When MoBr₄ on Si-terminated tetragonal MoSi₂(112) with 16.9 preadsorbed Si atoms/nm² (1.24 nm² cell) is calculated with rev-vdW-DF2 (remark: the surface itself rearranges; the layer rearranges into a lower form than its reference; an adsorbed state may be short-lived; the layer has a lower arrangement that the search missed), the Bader net charge Q_ads is -1.04 e, the work function change upon adsorption, ΔΦ is 0.47 eV and the largest harmonic frequency of the adsorbed species is 254 cm-1.
We ran rev-vdW-DF2 on HCOOH adsorbed on the (0001) surface of ruthenium precovered with 0.6 p-cymene per nm² (1.59 nm² cell, cymene: p-cymene) and found that its Bader net charge Q_ads is -0.10 e, its work function change upon adsorption, ΔΦ is -0.27 eV and its largest harmonic frequency of the adsorbed species is 2987 cm-1.
When SiH₃SiHSiH₃ on Si-terminated tetragonal WSi₂(112) with 14.5 preadsorbed Si atoms/nm² (1.24 nm² cell) is calculated with rev-vdW-DF2 (remark: an adsorbed state may be short-lived; the search may have missed a lower arrangement of the layer), the Bader net charge Q_ads is 0.03 e, the work function change upon adsorption, ΔΦ is -0.19 eV and the largest harmonic frequency of the adsorbed species is 2152 cm-1.
When Zr(C2H4)Cl3 adsorbed on Al-terminated D023-ZrAl3(110) is calculated with rev-vdW-DF2, the Bader net charge Q_ads is -2.14 e, the ΔΦ upon adsorption (1 adsorbate per 1.47 nm²) is 0.04 eV and the largest harmonic frequency of the adsorbed species is 2971 cm-1.
We ran r2SCAN+rVV10 on EtOH adsorbed on AlN(0001), with three F for every four top Al atoms (coverage 1.00 per nm², intact) (remark: the slab has an unscreened polarization field; a bond of the surface opens) and found that its sum of the net atomic Bader charges over the adsorbate is 0.02 e and its vacuum energy level shift on adsorption is -0.34 eV.
We ran r2SCAN+rVV10 on hexafluoroacetylacetone (enol) adsorbed on aminated monoclinic HfO2(001), with 3.8 bridging NH2 and 3.8 bridging OH per nm² (coverage 0.95 per nm², intact) (remark: the surface is metastable, as it has a lower form; at best metastable, as a reacted form is lower in r2SCAN+rVV10; a bond of the surface opens) and found that its sum of the net atomic Bader charges over the adsorbate is -0.43 e and its vacuum energy level shift on adsorption is 1.09 eV.
We ran rev-vdW-DF2 on SiF3 adsorbed on Si-terminated Mo3Si(110) precovered with 14.8 F per nm² (1.35 nm² cell) (remark: the surface itself rearranges; the layer rearranges into a higher form than its reference, and a lower one may exist; the layer has a lower arrangement that the search missed; may include a further rebuilding of the surface) and found that its Bader net charge Q_ads is 0.00 e, its work function change upon adsorption, ΔΦ is -0.01 eV and its largest harmonic frequency of the adsorbed species is 933 cm-1.
We ran rev-vdW-DF2 on CC(O)CHC(CF)O on Al/Cu-terminated η2-CuAl(001) (axis setting b < c < a) (remark: the surface itself rearranges; some starts fell apart, so it may be short-lived) and found that its Bader net charge Q_ads is -4.06 e, its ΔΦ upon adsorption (1 adsorbate per 1.23 nm²) is 0.69 eV and its largest harmonic frequency of the adsorbed species is 3076 cm-1.
When NO adsorbed on Si(100)-(2×1), with one NH2 and one H on each dimer, and every NH2 on the same side of the row (coverage 0.85 per nm², intact) is calculated with r2SCAN+rVV10 (remark: at best metastable, as a reacted form is lower in r2SCAN+rVV10), the sum of the net atomic Bader charges over the adsorbate is -0.09 e, the vacuum energy level shift on adsorption is 0.15 eV and the absolute value of the Hirshfeld magnetic moment on the adsorbate is 0.97 Bohr magnetons.
When AlEt3 adsorbed on bare In0.5Ga0.5As(110) (coverage 0.69 per nm², intact) is calculated with r2SCAN+rVV10 (remark: the alloy is an ordered stand-in), the sum of the net atomic Bader charges over the adsorbate is 0.23 e and the vacuum energy level shift on adsorption is -0.34 eV.
When COOH adsorbed on Mo(321) precovered with 2.4 (Cp) per nm² (1.67 nm² cell) is calculated with rev-vdW-DF2 (remark: the layer has a lower arrangement that the search missed), the Bader net charge Q_ads is -0.92 e, the work function change upon adsorption, ΔΦ is 0.14 eV and the largest harmonic frequency of the adsorbed species is 3520 cm-1.
We ran r2SCAN+rVV10 on MoCl₅ adsorbed on the clean La₂O₃(0001) surface of the hexagonal phase (coverage 0.83 per nm², intact) and found that its sum of the net atomic Bader charges over the adsorbate is -0.58 e, its vacuum energy level shift on adsorption is 0.99 eV and its absolute value of the Hirshfeld magnetic moment on the adsorbate is 1.02 Bohr magnetons.
We ran rev-vdW-DF2 on Ni(cyclo[C(CHCH3)CHCHCHCH])(EtCp) adsorbed on Ni/Si-terminated NiSi(010) (axes b < a < c) (remark: an adsorbate's ring lies on the surface, and has nearly left its metal) and found that its Bader net charge Q_ads is -2.75 e, its ΔΦ upon adsorption (1 adsorbate per 1.73 nm²) is -1.01 eV and its largest harmonic frequency of the adsorbed species is 3079 cm-1.
We ran rev-vdW-DF2 on NiCl adsorbed on Ni-terminated δ-Ni2Si(100) (axes b < a < c) precovered with 13.4 Si per nm² (1.05 nm² cell) and found that its Bader net charge Q_ads is -0.81 e, its work function change upon adsorption, ΔΦ is 0.66 eV and its largest harmonic frequency of the adsorbed species is 398 cm-1.
We ran rev-vdW-DF2 on the SiHCl/Rh(100) adsorption system and found that its Bader net charge Q_ads is 0.47 e, its ΔΦ upon adsorption (1 adsorbate per 1.16 nm²) is -0.24 eV and its largest harmonic frequency of the adsorbed species is 2098 cm-1.
We ran r2SCAN+rVV10 on EtSH adsorbed on fluorinated α-Al2O3(1-102), with 8.2 terminal F and 8.2 bridging F per nm² (coverage 0.82 per nm², intact) (remark: the surface is metastable, as it has a lower form; a bond of the surface opens) and found that its sum of the net atomic Bader charges over the adsorbate is 0.12 e and its vacuum energy level shift on adsorption is -1.54 eV.
We ran rev-vdW-DF2 on TiI4 adsorbed on Al-terminated γ-TiAl(110) precovered with 17.5 Al per nm² (1.37 nm² cell) (remark: an adsorbed state may be short-lived; it may split as it lands) and found that its Bader net charge Q_ads is -1.58 e, its work function change upon adsorption, ΔΦ is -0.07 eV and its largest harmonic frequency of the adsorbed species is 176 cm-1.
We ran rev-vdW-DF2 on N adatom on the Al-terminated (10-11) surface of Ni₂Al₃ and found that its Bader net charge Q_ads is -2.45 e, its ΔΦ upon adsorption (1 adsorbate per 1.21 nm²) is -0.02 eV and its largest harmonic frequency of the adsorbed species is 553 cm-1.
When Pt(CH2CHCH2)2 adsorbed on Si-terminated PtSi(011) (axes b < a < c) precovered with 3.8 CH2CHCH2 per nm² (1.58 nm² cell) is calculated with rev-vdW-DF2 (remark: the layer rearranges into a higher form than its reference, and a lower one may exist), the Bader net charge Q_ads is -1.44 e, the work function change upon adsorption, ΔΦ is -0.07 eV and the largest harmonic frequency of the adsorbed species is 3098 cm-1.
We ran rev-vdW-DF2 on atomic I adsorbate on Si-terminated NiSi₂(111) with a preadsorbed I density of 6.1 per nm² (1.15 nm² cell) and found that its Bader net charge Q_ads is -0.39 e, its work function change upon adsorption, ΔΦ is -0.12 eV and its largest harmonic frequency of the adsorbed species is 129 cm-1.
We ran r2SCAN+rVV10 on RuCp2 adsorbed on bare monoclinic ZrO2(001) (coverage 0.93 per nm², intact) (remark: the surface is metastable, as it has a lower form; a bond of the surface opens) and found that its sum of the net atomic Bader charges over the adsorbate is 0.09 e and its vacuum energy level shift on adsorption is -1.32 eV.
We ran r2SCAN+rVV10 on CH4 adsorbed on GaAs(100)-(2×2), ending in As dimers with one H each (coverage 0.78 per nm², intact) and found that its sum of the net atomic Bader charges over the adsorbate is -0.02 e and its vacuum energy level shift on adsorption is -0.06 eV.
We ran rev-vdW-DF2 on adsorbed HCl on Al-terminated Al₃Ti(110) carrying 11.4 pre-adsorbed Cl per nm² (1.4 nm² cell) (remark: the surface itself rearranges; the layer rearranges into a lower form than its reference; an adsorbed state may be short-lived; the layer has a lower arrangement that the search missed; may include a further rebuilding of the surface) and found that its Bader net charge Q_ads is -0.02 e, its work function change upon adsorption, ΔΦ is 0.14 eV and its largest harmonic frequency of the adsorbed species is 2663 cm-1.
When adsorbed O atom on CO-precovered Ir(211), CO precoverage 7.3 × 10¹⁴ cm⁻² (1.09 nm² cell) is calculated with rev-vdW-DF2 (remark: the layer rearranges into a higher form than its reference, and a lower one may exist; the layer has a lower arrangement that the search missed), the Bader net charge Q_ads is -0.71 e, the work function change upon adsorption, ΔΦ is 0.05 eV and the largest harmonic frequency of the adsorbed species is 593 cm-1.